First-principles data

| Compound | Space group | experiment | Theory | Theoretical band gap [eV] |
|---|---|---|---|---|
| Pt5S4 | No. 14 | - | r2SCAN | 0.00 |
| Rb2HfW3O12 | R-3m | - | r2SCAN | 3.00 |
| RuNi2AgO6 | No. 146 | - | HSE06 | 1.19 |
| strontium metaphosphate | No. 14 | SrP2O6 (amorphous): optical gap = 6.8 eV (metaphosphate glass, thin sample, edge at 180 nm, VUV transmission edge) | HSE06 | 7.52 |
| Na3BaAs2 | Immm | - | r2SCAN+rVV10 | 1.20 |
| NiSbSe4 | No. 10 | - | HSE06 | 0.00 |
| SnFeTl2F6 | No. 59 | - | HSE06 | 2.30 |
| IrNi2TlO6 | No. 146 | - | HSE06 | 0.00 |